compound  space group  system  method  remark  result
tetragonal CuCoO4  I41md  in the IrCuO4 lattice  LDA  -  magnetic moment 0.39 μB/atom
cubic Fe2HfGe  Fm-3m  -  SevenNet-0 (machine-learned potential)  -  cell volume per atom 13.5 Å^3/atom
orthorhombic Hg3Cd2S4Se  Imm2  -  MACE-MPA-0 (machine-learned potential)  without LO-TO splitting  highest phonon wavenumber at q = 0 (without LO–TO splitting) 248 1/cm
orthorhombic K2SBr3Cl3  Fmm2  -  PBEsol  -  electron band mass 0.38 m₀